First-principles data

crystal	case	theory	remark	ionisation energy [eV]
Bi2 Mn1 Te4	2D form, under an in-plane biaxial strain of +1.6%	PBE+U	-	5.0
O2 Pt1	2D form	optB88-vdW	-	7.4
Cd1 Se2 Sn1	2D form, +3% uniaxial strain along the shortest lattice vector, other dimensions fixed	r2SCAN+D3(BJ)	doubtful	5.7
Mo1 Se1 Te3 W1	2D form	rVV10	doubtful	4.9
Ge4SSeTe2	sheet	vdW-DF-cx	-	4.5
Ge1 Se1 Sn1 Te1	2D form	rev-vdW-DF2	doubtful	4.9
S3 Se1 W2	2D form, uniaxial strain εxx = +4%, x ∥ shortest lattice vector	vdW-DF-cx	doubtful	5.5
GeBi2Te4	sheet, +1.6% biaxial strain in its plane	r2SCAN meta-GGA	doubtful	5.5
Sb2 Se1 Te2	2D form, under an in-plane biaxial strain of +2.25%	DFT-LDA	doubtful	5.7
GeSb2SeTe3	sheet, -1.2% biaxial strain in its plane	DFT (PBEsol)	doubtful	4.9
Hg1 S2 Sb1 Se1	2D form, under an in-plane biaxial strain of +1.6%	HSE06@PBE	-	6.5
Bi2 S3	2D form	HSE06@PBE	-	6.9
Ge1 Se1	2D form, under an in-plane biaxial strain of +3.2%	DFT-LDA	-	4.9
GaTe	sheet, -1% biaxial strain in its plane	DFT (PBE)	-	5.3
In1 Te1	2D form, under an in-plane biaxial strain of -2%	PBE0@PBE	-	6.3
O1 Sn1	2D form	HSE06 hybrid DFT	doubtful: this k-mesh is coarse for a metal	6.1
Mo1 Se1 Te1	2D form	DFT (PBEsol)	-	5.0
Hf1 S1 Se1	2D form	DFT (PBE)	-	5.8
Se1 Te1 W1	2D form, under an in-plane biaxial strain of -2.4%	PBEsol+SOC	-	4.6
Bi2 Te4 Zn1	2D form, under an in-plane biaxial strain of +1.2%	DFT (PBE)	-	5.2
Br2 Mo1 O2	2D form, under an in-plane biaxial strain of -0.5%	DFT (PBE)	-	6.9
Ga1 In1 Se2	2D form	PBE+D3(BJ)	doubtful	5.9
Sn3PbS2Se2	sheet, +3% biaxial strain in its plane	DFT (PBEsol)	doubtful	4.5
S8 Sn1 Ti2 Zr1	2D form, under an in-plane biaxial strain of +4%	DFT (PBEsol)	-	6.4
O3 Sn1 Ti1	2D form, with the lattice vectors of SnHfO3	DFT (PBEsol)	-	5.2
Bi1 Ge2 S5 Sb1	2D form, under an in-plane biaxial strain of +0.75%	DFT (PBEsol)	doubtful	5.6
Pt2SSe3	sheet, on the lattice of Ge2SSe3	HSE03	doubtful	5.7
O1 Pb1	2D form, +3% in-plane uniaxial strain perpendicular to the shortest lattice vector	DFT (PBEsol)	-	4.7
Cl1 In1 O1	2D form, under an in-plane biaxial strain of -1.2%	PBE+D3(BJ)	-	7.6
Ge1 Sb2 Te4	2D form, under an in-plane biaxial strain of -0.75%	MS2	doubtful	4.5
Pt1 S1 Se1	2D form, under an in-plane biaxial strain of +1.2%	DFT-LDA	doubtful	6.2
Mo1 S4 W1	2D form	DFT (PBE)	-	5.8